DFT results

SnAl3 [Cmmm] by WC -> B0 58 GPa